| crystal | symmetry | theory | remark | result |
|---|---|---|---|---|
| rhombohedral intermetallic Ga6AlBi7 | R3m, No. 160 | PET-MAD-S 1.6 (machine-learned potential) | metallic, and in good metals electrons carry most of the heat; the lattice part leaves out scattering by electrons, so may be too high | lowest optical phonon at the zone centre (negative if imaginary) 19.11 cm⁻¹; mean lattice thermal conductivity at 300 K 16.32 W/(m K); lattice thermal conductivity across the c axis at 300 K 17.16 W/(m K); lattice thermal conductivity along the c axis at 300 K 14.63 W/(m K); mean lattice thermal conductivity at 300 K with a single isotope of each element 16.39 W/(m K) |
| trigonal indium gallium aluminum antimonide (InGa2Al3Sb6) | P3m1, No. 156 | PBEsol | - | energy of formation -0.09 eV/atom |
| cubic barium lead tungsten oxide (BaPbW2O6) | Fm-3m, No. 225 | MS0 | doubtful: the cell and its end members may not have kept one structure | energy of mixing from BaWO3 and PbWO3 in the Pm-3m structure 1.192 meV/atom |
| HfLi2 | P6/mmm | r2SCAN | - | resistivity times mean free path, ρλ (in the basal plane) 16.98 10⁻¹⁶ Ω m²; resistivity times mean free path, ρλ (along c) 10.85 10⁻¹⁶ Ω m² |